At the r2SCAN on HSE06 geometries level, the H_{i}–F_{i} complex in m-HfO2 (charge -1, spin 1/2, about C1 symmetry, nucleus: Hf with 7 O at 2.05 to 2.22 Å, 3.39 Å from the atom with the most spin) (remark: hardly checked against measurements for such a metal; this charge is never the stable one; the orbital term is left out, and may be large; the isotropic part lacks core polarization) shows a Hf-177 isotropic HFCC of 13.3 MHz and a ¹⁷⁷Hf anisotropic hyperfine parameter b (A∥ = a + 2b) of -0.79 MHz.
At the r2SCAN on HSE06 geometries level, the H_{i}–V_{O} complex in hafnon (HfO4Si) (charge -2, spin 1/2, about C1 symmetry, nucleus: Hf with 1 H at 2.02 Å and 7 O at 2.09 to 2.33 Å, 3.13 Å from the atom with the most spin) (remark: hardly checked against measurements for such a metal; the orbital term is left out, and may be large; the isotropic part lacks core polarization) shows a Hf-177 isotropic HFCC of 69.0 MHz and a ¹⁷⁷Hf anisotropic hyperfine parameter b (A∥ = a + 2b) of 7.17 MHz.